With GGA-PBEsol, we obtain for VNb₂Mn₃ [No. 123] a bulk modulus of 244 GPa.
Calculations on MnBi2 [Pnnm] with PET-OMat-S (machine-learned potential) (remark: not the ground state) yield a bulk modulus of 52 GPa.
Calculations on NbPtMo₂S₈ [No. 187] with rVV10 yield a bulk modulus of 52 GPa.
Calculations on AuO [P42/mmc] with GGA-PBEsol yield a bulk modulus of 148 GPa.
With PET-OMat-S (machine-learned potential), we obtain for CaHfIr₂Al [No. 119] a bulk modulus of 119 GPa.
Calculations on chalcopyrite ZnSiN₂ with LDA yield a bulk modulus of 227 GPa.
Calculations on Fe8Co2InSn [I4/mmm] with GGA-PBEsol yield a bulk modulus of 165 GPa.
With PET-OMAD-S (machine-learned potential), we obtain for Ta₃MoGeP₃ [No. 38] a bulk modulus of 193 GPa.
Calculations on Sc₆AsP₂S₃ [No. 12] with PET-MAD-S 1.6 (machine-learned potential) yield a bulk modulus of 88 GPa.
Calculations on WV₃S₈ [No. 187] with rVV10 yield a bulk modulus of 53 GPa.
Calculations on PtPbBiO₆ [No. 149] with GGA-PBEsol yield a bulk modulus of 85 GPa.
With PET-OMat-S (machine-learned potential), we obtain for NbMo7 [P4/mmm] a bulk modulus of 238 GPa.
With GGA-PBEsol, we obtain for K₂YCoO₄ [No. 6] a bulk modulus of 67 GPa.
With HSE, we obtain for Ba₂SrCu₆Al₃ [No. 12] a bulk modulus of 50 GPa.
Calculations on NbReS3Se [P3m1] with rVV10 yield a bulk modulus of 53 GPa.
Calculations on Ca₄BiTeSBr [No. 119] with BEEF-vdW yield a bulk modulus of 34 GPa.
With GGA-PBEsol, we obtain for Ru4Al7In5 [Cm] a bulk modulus of 107 GPa.
With PET-MAD-S 1.6+D3(BJ) (machine-learned potential), we obtain for BaTaBiO₆ [No. 149] a bulk modulus of 86 GPa.
With MACE-MPA-0 (machine-learned potential), we obtain for Al₂AsSb [No. 122] a bulk modulus of 61 GPa.
Calculations on TaW₄ [No. 139] with GGA-PBEsol yield a bulk modulus of 300 GPa.
With HSE, we obtain for MgAg2Se4 [I41/a] a bulk modulus of 50 GPa.
With SevenNet-l3i5 (machine-learned potential), we obtain for ScInN₂ [No. 115] a bulk modulus of 127 GPa.
With PET-OMAD-S+D3(BJ) (machine-learned potential), we obtain for Rb4SSe [R-3m] a bulk modulus of 19 GPa.
With GGA-PBEsol, we obtain for Na₂SnTeO₆ [No. 148] a bulk modulus of 139 GPa.